A free-standing [001] NW (diameter 0.94 nm) of Al$_{3}$Hf (I4/mmm) (Al3Ti-type (D022), 36 atoms per axial period, composition Al$_{27}$Hf$_{9}$) was studied in RPBE on rescaled r2SCAN geometries (remark: partly reconstructed from the ideal cut; a lower structure may have been missed), where its density of states at the Fermi level equals 0.548 states/(eV atom).
Within harmonic transition-state theory on optB88-vdW//rev-vdW-DF2, the surface reaction SiHCl$_{3}$* → SiCl$_{3}$* + H* on silicon-terminated Mo$_{3}$Si(110) precovered with 3.7 N(CH$_{3}$)$_{2}$/nm² (cell cross-section 1.35 nm^2) (remark: the same calculation in rev-vdW-DF2 missed its lab check on clean surfaces' barriers; the layer rearranges into a higher form than its reference, and a lower one may exist; the search may have missed a lower arrangement of the layer; any barrier to entering the layer is left out; may be too fast, as any rise to the separated fragments isn't counted) is found to have a log10 of the reaction probability per collision from the gas (300 °C, if the layer doesn't block it) of -4.7.
Within HSE06, the O–S complex ($\mathrm{O_{i}}$–$\mathrm{S_{Ge}}$) in germanium (Cs-symmetric defect with net charge +2, using measured cell parameters) is found to have a mean distance from O to 2 Ge neighbours (for the defect's O, 64-site cell, one k-point) of 1.756 Å and a mean distance from S to 2 Ge neighbours (for the defect's S, 64-site cell, one k-point) of 2.419 Å.
Within HSE06, F on O's site in amorphous In-Ga-Zn oxide (In:Ga:Zn = 5:1:6) (at an O site originally bonded to In at 2.14 Å, In at 2.20 Å, In at 2.21 Å) (remark: a learned potential made the glass; not checked against measurements; one site in one model) is found to have a Fermi level, counted upwards from the conduction band minimum, at which the ion takes two electrons and parts into a neutral O vacancy and a distant ion (charge +1) of 0.59 eV.
Within r2SCAN, the Si-doped Σ3 (111)[1$\bar{1}$0] coherent twin grain boundary of fcc Al (taking the place of aluminum atoms, 7.24 solute atoms per square nanometre) (remark: the solute's site lies off the boundary plane) is found to have a shortest Si-Al distance of 2.77 Å, a shortest Si-Si distance of 2.82 Å and an expansion normal to the boundary, relative to the clean one of -0.16 Å.
The Si_Ru + N_i defect complex in elemental ruthenium (P6$_{3}$/mmc) (supercell: 96 sites, separation: 1.70 Å, shared host neighbors: none, Ru neighbors of N: 4) was studied in RPBE on rescaled r2SCAN geometries (remark: not checked against measurements; the interaction reaches far, so further shells and periodic images may matter), where its binding energy (positive if they attract) equals 0.407 eV.
Within spin-polarized r2SCAN+rVV10 on geometries relaxed without spin, the TiN/o-Hf$_{0.5}$Zr$_{0.5}$O$_{2}$/TiN stack in short circuit ((001)-oriented Pca2_1 film, Ti-terminated (111) electrodes) (8 cation planes thick, ordered alloy, rock-salt TiN strained to fit the film, abrupt single-domain model, polarization counted from cubic fluorite, with Al in place of the metal of the electrode's first plane at its top interface, at the top electrode) (remark: the same calculation in r2SCAN+rVV10 missed its lab check; electrons in the film probably pin an interface's barrier; includes any change in the interface's bonding) is found to have a change in the electron barrier on polarization switching (pointing away from the electrode minus toward it) of 0.52 eV.
the surface reaction Si$_{2}$H$_{6}$_ad → SiH$_{3}$SiH$_{2}$_ad + H_ad on Si-terminated CoSi$_{2}$(111) in the presence of 9.9 coadsorbed Cl per nm² (cell cross-section 1.12 nm^2) was studied in harmonic transition-state theory on r2SCAN+rVV10//rev-vdW-DF2 (remark: the same calculation in rev-vdW-DF2 missed its lab check on clean surfaces' barriers; the surface itself rearranges; the layer has a lower arrangement that the search missed; the layer rearranges into a higher form than its reference, and a lower one may exist; may include a further rebuilding of the surface; a lower path may have been missed), where its log10 of the forward rate constant in s⁻¹ (200 °C) equals -10.6, its log10 of the forward rate constant in s⁻¹ (300 °C) equals -6.8 and its log10 of the forward rate constant in s⁻¹ (400 °C) equals -4.2.
The band of the O-H stretch of weakly hydrogen-bonded OH bonded to Si (the higher in wavenumber of 2 such; 3 modes per cell) at the reacting site before the step O-H* + Si(nPr)(OMe)3 → O-Si(nPr)(OMe)2* + MeOH on α-cristobalite SiO2(101) with 4.9 single silanols per nm² (1.6 nm² cell) was studied in rev-vdW-DF2, where its mean length of the stretching bonds equals 0.976 Å.
anatase TiO2 with 1 Zn for Ti and 1 interstitial Zn in 16 formula units (lowest arrangement found, stress-free, space group Pm, the ideal anatase cell's axes a ≤ b) was studied in PBEsol (remark: not checked against measurements; functionals give different space groups), where its lattice constant a equals 3.791 Å, its lattice constant b equals 3.822 Å, its lattice constant c equals 9.543 Å and its volume per formula unit equals 34.56 Å³.
the aqueous cleavage of the Ge-Ge bond of GeH3-GeH3 (a cluster model of germanium) by HF2⁻ with NH4⁺ (direct mechanism with no adduct intermediate, 3 additional explicit waters, preformed etchant complex at 1 mol/L) was studied in ωB97M-V/SMD//B3LYP-D4 (remark: this method missed its lab check; the change with temperature is unreliable; ωB97M-V's barriers for Ge and SiGe are far above those from measured etch rates), where its Gibbs energy barrier at 80 °C (largest rise from the reactants or any minimum reached first) equals 153.8 kJ/mol and its log10 of the Eyring rate per bond in s⁻¹ (80 °C, 1 mol/L of preassociated etchant) equals -9.9.
Within HSE06, a substitutional Sc impurity at the La site (ScLa) in hexagonal lanthanum sesquioxide (P$\bar{3}$m1) (overall spin moment 1 μB when the defect charge is +1, 0 μB when it is 0) (remark: such energies were too low in their lab check) is found to have a vertical emission energy if radiative (electron capture at charge +1) of 3.56 eV.
Within r2SCAN ΔSCF, an In atom (with a share of the trapped electrons; neighbours O at 2.12, 2.22 and 2.29 Å; nearest metal Ga at 2.73 Å; 1.62 Å from the defect) at an O vacancy holding one H (charge -1; as H on metal; the missing O was bonded to 2 In and 1 Ga; nearest metals Ga at 1.6 Å, In at 1.6 Å, In at 2.8 Å, Ga at 3.2 Å and Zn at 3.5 Å) in In-Ga-Zn oxide (amorphous, 2:1:2 metal atomic ratio) (remark: not checked against measurements; a learned potential made the glass; it may ionize in a larger cell; metals trap two of the electrons, and in HSE06 such forms are almost never as stable as charge +1; without the cell's charged background, about 0.2 eV higher per unit of positive charge) is found to have a core-level In 3d binding-energy shift (relative to its element's mean in the defect-free film) of -0.28 eV.
The reaction O-Ti(NMe2)3* + H2O → O-Ti(NMe2)2(OH)* + HNMe2 (co-reactant's ligand exchange; following O-H* + Ti(NMe2)4 → O-Ti(NMe2)3* + HNMe2; the grafted Ti is bonded to two O and one OH of the surface) on OH-covered a-Ta$_{2}$O$_{5}$ with 4.7 OH nm⁻² (periodic surface cell, 1.27 nm²) was studied in transition-state theory on HSE06-D3(BJ)//r2SCAN+rVV10 (remark: r2SCAN+rVV10 missed its lab check on barriers; a barrierless path may exist; a higher saddle may lie on the way; a lower path may exist; one patch of a glass that a learned potential made; other bonds change too), where its log10 of the rate constant of crossing the barrier in s⁻¹ (from the adsorbed state, 100 °C) equals 9.7, its log10 of the rate constant of crossing the barrier in s⁻¹ (from the adsorbed state, 200 °C) equals 10.6, its log10 of the rate constant of crossing the barrier in s⁻¹ (from the adsorbed state, 300 °C) equals 11.3 and its log10 of the rate constant of crossing the barrier in s⁻¹ (from the adsorbed state, 400 °C) equals 11.7.
an N vacancy with added 2 H near the interface of Si3N4 on the polar faces of Al0.25Ga0.75N (1.4 Å into the Al0.25Ga0.75N from interface 1, the metal face, (0001), of Al0.25Ga0.75N against Si3N4) was studied in HSE06 (remark: one site in one model; shallow levels aren't counted; the passivant doesn't stay bonded at the defect; its depth differs with its charge), where its stable charge with the Fermi level at the VBM of Al0.25Ga0.75N equals 3 e and its stable charge with the Fermi level at the CBM of Al0.25Ga0.75N equals -1 e.
a single Ti adatom on Cu(110) under 1.5% of biaxial compression was studied in transition-state theory on PBEsol with r2SCAN+rVV10's prefactor (remark: not checked against measurements; only a scale, as the barrier is under 3 kT), where its rate per path of hopping in the easiest direction (250 °C) equals 1.5e+11 s⁻¹ and its rate per path of hopping in the easiest direction (400 °C) equals 2.9e+11 s⁻¹.
Within HSE06 on r2SCAN geometries, an O vacancy holding one H (charge 0; as H on metal; the missing O was bonded to 2 Ga and 1 Zn; nearest metals Zn at 1.8 Å, Ga at 2.0 Å, Ga at 2.8 Å, Ga at 3.7 Å and Ga at 4.0 Å) in amorphous InGaZnO4 of low density (5.24 g/cm³) (remark: not checked against measurements; a learned potential made the glass; this form is never the stable one in HSE06) is found to have a standard deviation of the whole ESR pattern from In, Ga and H hyperfine splittings of 701.6 mT, a standard deviation of the whole ESR pattern from In, Ga and H hyperfine splittings (without the nucleus that adds most) of 12.6 mT and a participation ratio of the spin (as a share of a cell of about 170 atoms) of 0.019.
W substituting for Cu at the (112)[1-10] symmetric tilt grain boundary in θ-CuAl2 (1.21 solute atoms per nm²) was studied in r2SCAN (remark: not checked against measurements; may include another fault beside the boundary; a lower structure may exist), where its segregation energy from the same sort of site in bulk CuAl2 (negative if bound) (most stable site) equals -1.02 eV.
Within rev-vdW-DF2//r2SCAN+rVV10, the reaction Pt(MeCp)Me3 → Pt(MeCp)Me2* + Me* (dissociative adsorption) on clean (111) surface of Pt (periodic surface cell, 1.07 nm²) (remark: not checked against measurements; its electronic state is in doubt) is found to have a reaction energy (from the separated reactants to the product) of -2.05 eV.
Within HSE06, a substitutional Ag impurity at the In site (AgIn) in indium monoantimonide (remark: this charge state isn't settled) is found to have a distance from the Ag atom to its nearest neighbour, Sb (charge 0) of 2.69 Å, a displacement of the Ag atom from the lattice site (charge 0) of 0.07 Å, a distance from the Ag atom to its nearest neighbour, Sb (charge -1) of 2.70 Å, a displacement of the Ag atom from the lattice site (charge -1) of 0.05 Å, a distance from the Ag atom to its nearest neighbour, Sb (charge -2) of 2.69 Å and a displacement of the Ag atom from the lattice site (charge -2) of 0.04 Å.
A Hf atom (bonded to 5 O at 2.03 to 2.76 Å; 1.8 Å from the defect's centre; 0.5 Å into the amorphous HfO2 from the interface) at an O vacancy (charge -2; 0.5 Å into the amorphous HfO2 from the interface) in a stack of all-amorphous HfO$_{2}$-on-Al$_{2}$O$_{3}$ stack was studied in HSE06 (remark: one small model of the interface; includes a wider rearrangement of the stack), where its intrinsic-atomic-orbital (IAO) charge of Hf (ground state) equals 1.15 e.
One He atom in amorphous Y2Si2O7 (at one cell's bottleneck, in a ring of 2 Y, 2 Si and 4 O atoms, centred 1.67 Å from the nearest atom of the undisturbed glass, closest contact He to O 2.11 Å) was studied in r2SCAN+rVV10 (remark: not checked against measurements; a learned potential made the glass), where its barrier to permeation (highest point of the easiest path through the glass, relative to the free gas) equals 1.32 eV, its barrier to diffusion (highest point of the easiest path through the glass, relative to the lowest site) equals 1.30 eV and its zero-point correction to the barrier to permeation equals 0.08 eV.
Within HSE06, the Al_Si substitutional defect near the SiO$_{2}$/Al$_{0.25}$Ga$_{0.75}$N interface, polar-face model (1.9 Å into the amorphous SiO2 from interface 2, the N face, (000-1), of Al0.25Ga0.75N against SiO2, at a site bonded to 1 N + 3 O, Fermi level at the VBM of Al0.25Ga0.75N, against fcc Al and Si) (remark: one site in one model; a hybrid's energy for a metal is a doubtful reference; not checked against measurements) is found to have a formation energy (charge 0) of 1.33 eV and a formation energy (charge -1) of 2.63 eV.
dicobalt hexacarbonyl tert-butylacetylene adsorbed on bare TiN(111), ending in Ti (associative (non-dissociative) adsorption at 0.68 nm⁻²) was studied in r2SCAN+rVV10 (remark: partly dissociated, with a bond stretched by over 18%; may include a change of the slab's magnetic state; the slab's magnetism is unchecked; the slab's magnetism is probably much exaggerated; at best metastable, as a reacted form is lower in r2SCAN+rVV10), where its net Bader charge on the adsorbate equals -6.88 e, its work function change on adsorption equals 0.21 eV and its magnitude of the adsorbate's Hirshfeld spin moment equals 0.03 μB.
Within PBEsol + non-self-consistent spin-orbit coupling on rescaled r2SCAN geometries, a freestanding 0.63 nm thick membrane with (11$\bar{2}$0) surface orientation, made of Pd$_{2}$Al$_{3}$ (P$\bar{3}$m1) (3-layer slab at 300 K, current in the [0001] direction) (remark: not checked against measurements) is found to have a ballistic conductance per width (Fermi level shifted by -0.2 eV) of 5.98 G₀/nm, a ballistic conductance per width (Fermi level shifted by -0.1 eV) of 6.27 G₀/nm, a ballistic conductance per width (Fermi level shifted by +0.1 eV) of 5.40 G₀/nm and a ballistic conductance per width (Fermi level shifted by +0.2 eV) of 4.77 G₀/nm.
Within DD-RSH-CAM, C on Al's site in InAl3P4 (P-43m) (an ordered alloy) is found to have a distance from the C atom to its nearest neighbour, P (charge +1) of 1.98 Å, a displacement of the C atom from the lattice site (charge +1) of 0.02 Å, a distance from the C atom to its nearest neighbour, P (charge 0) of 1.87 Å, a displacement of the C atom from the lattice site (charge 0) of 0.56 Å, a distance from the C atom to its nearest neighbour, P (charge -1) of 1.83 Å and a displacement of the C atom from the lattice site (charge -1) of 0.87 Å.
The reaction 1/2 F2(g) → F(surface) on 4H-SiC(11$\bar{2}$0), clean before adsorbing 29.8 F nm⁻² (1.07 nm^2 surface supercell) was studied in HSE06//r2SCAN+rVV10 (remark: r2SCAN+rVV10 missed its lab check on metals; a rebuilt layer, which a real surface needn't reach), where its mean reaction energy (from zero up to this coverage) equals -3.85 eV and its mean reaction energy (from 22.4 per nm² up to this coverage) equals -3.24 eV.
Within TASK on r2SCAN geometries, SiGe (F-43m) with Mn on 3.12% of the Ge sites (7.3×10²⁰ cm⁻³) (ordered alloy, periodic array of neutral dopants, at the undoped r2SCAN lattice, no spin-orbit coupling) (remark: not checked against measurements; its carriers are neither clearly free nor bound; the valence band edge is ill-defined) is found to have a computed mean energy of the majority-spin impurity band in the gap (above the valence band edge) of 0.26 eV, a computed bottom of the majority-spin impurity band in the gap (above the valence band edge) of 0.02 eV, a computed top of the majority-spin impurity band in the gap (above the valence band edge) of 0.58 eV, a filling of the majority-spin impurity band in the gap of 5 %, a share on Mn of the majority-spin impurity band in the gap of 21 % and a share on Mn's neighbors of the majority-spin impurity band in the gap of 22 %.
Within rev-vdW-DF2, NbBr$_{5}$ adsorbed on Cl-precovered (7.8 nm⁻²) Si-terminated NbSi$_{2}$(10$\bar{1}$2) (cell cross-section 1.53 nm^2) (remark: the surface itself rearranges; an adsorbed state may be short-lived; the layer has a lower arrangement that the search missed) is found to have a net Bader charge on the adsorbate of 0.02 e, a work function change on adsorption of -0.08 eV and a highest harmonic wavenumber of the adsorbate of 307 cm-1.
magnesium adatom on a free-standing trigonal-prismatic (2H) MoSe$_{2}$ monolayer was studied in rev-vdW-DF2 (remark: such values missed their lab check), where its transition level above valence band (+2/+1) equals -0.75 eV, its transition level below conduction band (+2/+1) equals 2.25 eV, its transition level relative to the vacuum level (+2/+1) equals -6.29 eV, its transition level above valence band (+1/0) equals 0.49 eV, its transition level below conduction band (+1/0) equals 1.00 eV and its transition level relative to the vacuum level (+1/0) equals -5.04 eV.
the reaction Rh(MeCp)(chd)* + O* → Rh(cyclo[CH2CHCHCHCHCH])(MeCp)* + OH* on Rh(100) (chd: 1,3-cyclohexadiene) was studied in optB88-vdW//rev-vdW-DF2 (remark: this method puts whole depositions too far uphill; an adsorbed state has a lower form, perhaps behind a barrier; a bond is so stretched that an adsorbate may be little more than its pieces), where its reaction energy (each species adsorbed separately) equals -3.02 eV.
O_C with additional H in the near-interface region of SiO$_{2}$/4H-SiC(11$\bar{2}$0) (Δz = 2.5 Å into 4H-SiC from interface 1) was studied in TASK (remark: one site in one model; a metastable level in HSE06; the same calculation in HSE06 missed its lab check), where its transition level above valence band of 4H-SiC (+1/0) equals 2.90 eV and its transition level above valence band of 4H-SiC (0/-1) equals 1.98 eV.